In the lab, undoped MgTi2O5 (pseudobrookite, Cmcm) shows a band gap of 3.4 eV. Within r2SCAN, P substituting for O (next to 1 Mg and 3 Ti) in karrooite (MgTi2O5) (space group Cmcm) (1 in 30) is found to have a theoretical largest spacing between adjacent energy levels near the Fermi level of 1.389 eV and a theoretical E_gap (HOMO-LUMO) of 1.389 eV. Within DD-r2SCANH, ZrF4 (space group I41/amd) is found to have a theoretical largest spacing between adjacent energy levels near the Fermi level of 10.92 eV and a theoretical E_gap (HOMO-LUMO) of 10.92 eV.